tetragonal yttrium bismuth oxide Y$_2$BiO$_2$(001) slab (I4/mmm) by r²SCAN -> specific surface energy 1.0 J/m^2
orthorhombic TaON(111) slab (Pca2$_1$) by r²SCAN (remark: may be polar) -> specific surface energy 1.7 J/m^2
tetragonal sodium copper selenide NaCu$_2$Se$_2$(001) slab (I4/mmm) by PBE -> specific surface energy 0.2 J/m^2
orthorhombic lanthanum copper gallium silicide La$_2$CuGaSi(010) slab (Cmcm) by r²SCAN -> specific surface energy 0.6 J/m^2
tetragonal calcium platinum aluminum silicide CaPtAl$_4$Si$_2$(102) slab (P4/mmm) by r²SCAN -> specific surface energy 0.8 J/m^2
hexagonal SnTa3CsSb4 (P6/mmm, #191), (0001) surface plane by r2SCAN+rVV10 -> specific surface energy 0.2 J/m^2
fcc Cu(331) slab by PBE -> specific surface energy 1.5 J/m^2; vs measured: Cu (Fm-3m): mean surface energy 1.65 J/m² (solid-vapour)
trigonal lithium magnesium iodide LiMgI$_3$(0001) slab (P$\bar{3}$1m) by r2SCAN+rVV10 -> specific surface energy 0.1 J/m^2